DFT results

At the rev-vdW-DF2 level, Mo(CH3)F4 adsorbed on Mo(110) (remark: some starts fell apart, so it may be short-lived) shows a d_min(Mo_ads-Mo_surf) of 2.63 angstrom, a d_min(C–Mo), adsorbate C to surface Mo of 2.38 angstrom, a d_min(H–Mo), adsorbate H to surface Mo of 2.01 angstrom, a d_min(F–Mo), adsorbate F to surface Mo of 2.07 angstrom, a d(Mo–C) in the adsorbate of 2.18 angstrom and a max. C-H bond length (adsorbate) of 1.16 angstrom.